formula & space group & case & functional & result & measured \\
\hline
ideal β-cristobalite silica & - & +1.2% uniaxial strain along [001] & DFT-LDA & calculated energy band gap 5.23 eV & unstrained SiO2 (amorphous, fused silica): band gap = 8.9 eV \\
CdI2-type hafnium disulfide & - & +1.5% biaxial strain in the (0001) plane & PBE+D3(BJ) & V/N 22.0 Å3/atom & - \\
InGaAl2N4 & Pm & - & PBE0@PBE & calculated E$_g$^dir 3.202 eV & - \\
RuIr3Si8 & Cmmm & - & DFT (PBE) & calculated energy band gap 0.00 eV & - \\